formula, symmetry, case, theory, remark, result
3R-MoS2, R3m, Gd on Mo's site, r2SCAN+rVV10 with HSE06 band edges, the carriers may be the host's own; this method missed its lab check; 4f levels left out, transition level ε(2-/-) measured from the VBM 0.80 eV; transition level ε(2-/-) measured down from the CBM 0.62 eV
ferroelectric lithium niobate, -, Pd replacing Li, r2SCAN with HSE06 band edges, less sure for a partly filled d or f shell; the host's gap is unsure, transition level ε(+/3+) measured from the VBM 2.61 eV; transition level ε(+/3+) measured down from the CBM 2.42 eV; transition level ε(-/+) measured from the VBM 3.51 eV; transition level ε(-/+) measured down from the CBM 1.52 eV
Ge4Se3S, P-1, "Sb replacing Ge, ordered alloy, Wyckoff position 2i with 1 S and 2 Se neighbors at an average distance of 2.53 Å", DD-RSH-CAM, this method missed its lab check, transition level ε(-/+) measured from the VBM 1.12 eV; transition level ε(-/+) measured down from the CBM 0.29 eV
diamond cubic Si, Fd-3m, "Se on Si's site next to Sn on Si's site, net spin 0 μB at charge +2 and 1 μB at charge +1", DD-r2SCAN, -, transition level ε(+/2+) measured from the VBM 0.53 eV; transition level ε(+/2+) measured down from the CBM 0.62 eV
alpha-alumina, -, "Li replacing Al, net spin moment: 1 μB for charge +1, 0 μB for charge 0", HISS, this method missed its lab check, transition level ε(0/+) measured from the VBM 1.29 eV; transition level ε(0/+) measured down from the CBM 8.15 eV
MgZnSe2, P-4m2, "Pd on Mg's site, an ordered alloy", r2SCAN+rVV10 with HSE06 band edges, less sure for a partly filled d or f shell; a charge may not be stable; the host's gap may be too narrow, transition level ε(2-/-) measured from the VBM 2.87 eV; transition level ε(2-/-) measured down from the CBM 0.08 eV
tellurium-I, -, Co interstitial defect, r2SCAN+rVV10 with HSE06 band edges, "an unsure finite-size correction; a lower state may be missing; spin-orbit coupling matters here, and is left out; less sure for a partly filled d or f shell; this method missed its lab check", transition level ε(0/+) measured from the VBM 0.54 eV; transition level ε(0/+) measured down from the CBM 0.07 eV
sinoite (disilicon dinitride oxide), -, "vanadium replacing Si, lowest-energy configuration for each charge state", DD-r2SCAN, not checked against measurements, "transition level ε(0/+) measured from the VBM 2.15 eV; pressure coefficient of ε(+1/0) − EV 27 meV/GPa; d(EC − ET)/dp, +1/0 level 36 meV/GPa"